## triclinic CsSnSeS2 (space group P-1, triclinic)
r2SCAN+rVV10 shifted to the HSE06 gap results
index of refraction for c-polarized light (589 nm): 2.19
refractive index n at 22° from [100] (λ = 589 nm): 2.48
index of refraction at 589 nm for light polarized almost perpendicular to the ac-plane: 2.67

## orthorhombic LiH2PO3 (space group Pna21, orthorhombic)
r2SCAN shifted to the HSE06 gap results
a-axis refractive index at 589 nm: 1.55
real part of the refractive index for E ∥ b at 589 nm: 1.56
index of refraction for c-polarized light (589 nm): 1.53
measured: LiH2PO3 (phase not stated): refractive index = 1.553 (single crystal, at 435 nm, middle principal value), refractive index = 1.548 (single crystal, at 435 nm, least principal value)

## C6H12N2O8S3Zn (space group P21)
r2SCAN+rVV10 shifted to the HSE06 gap results
refractive index n at 41° from [100] (λ = 589 nm): 1.73
real part of the refractive index for E ∥ b at 589 nm: 1.80
principal refractive index at 589 nm (axis inclined 36° to c): 2.00

## orthorhombic Sr4As3 (space group Pbam, orthorhombic)
r2SCAN+rVV10 shifted to the HSE06 gap results
a-axis refractive index at 589 nm: 3.29
real part of the refractive index for E ∥ b at 589 nm: 3.31
index of refraction for c-polarized light (589 nm): 3.34

## LaWO4F (space group C2/m)
r2SCAN shifted to the HSE06 gap results
real part of the refractive index for E ∥ b at 589 nm: 1.74
RI at 589 nm (almost normal to the bc plane): 1.79
principal refractive index at 589 nm (axis inclined 6° to c): 1.80

## RbLuBeSe3 (space group Cmcm)
r2SCAN+rVV10 shifted to the HSE06 gap results
a-axis refractive index at 589 nm: 2.42
real part of the refractive index for E ∥ b at 589 nm: 2.27
index of refraction for c-polarized light (589 nm): 2.40

## monoclinic Ca2OsIO6 (space group C2/m, monoclinic)
r2SCAN shifted to the HSE06 gap results
refractive index n at 15° from [100] (λ = 589 nm): 1.98
principal refractive index at 589 nm (axis inclined 44° to c): 2.30
real part of the refractive index for E ∥ b at 589 nm: 3.01

## tetragonal Tl4GaBr5 (space group I4/mmm, tetragonal)
r2SCAN+rVV10 shifted to the HSE06 gap results
refractive index at 589 nm (E ⊥ c): 2.40
index of refraction for c-polarized light (589 nm): 2.42